Simulation summary

## Tl₂VBr₂Cl₄ [Immm]
r2SCAN+U+rVV10 shifted to the HSE06 gap results
zero-frequency electronic refractive index: 2.26
ε_∞: 5.13
refractive index at 589 nm: 2.64
long-wavelength birefringence: 0.063
birefringence at a wavelength of 589 nm: 0.243
energy at which direct absorption first reaches 1 per micrometre: 2.07 eV